* BaSrSn2Bi (Imm2), 119Sn Mössbauer spectrum: r2SCAN+rVV10 average Mössbauer isomer shift (IS) referenced to CaSnO₃ or SnO₂ 2.17 mm/s
* Ag₂In₈Sn₃ (C2/m), 119Sn Mössbauer spectroscopy: r²SCAN average Mössbauer isomer shift (IS) referenced to CaSnO₃ or SnO₂ 2.60 mm/s
* Ba₂CaIn₃Sn₄ (P4̄m2), 119Sn Mössbauer spectroscopy: r²SCAN average Mössbauer isomer shift (IS) referenced to CaSnO₃ or SnO₂ 2.35 mm/s
* Au₄InSn₃Sr₂ (P4̄m2), 119Sn Mössbauer spectroscopy: r²SCAN average Mössbauer isomer shift (IS) referenced to CaSnO₃ or SnO₂ 1.92 mm/s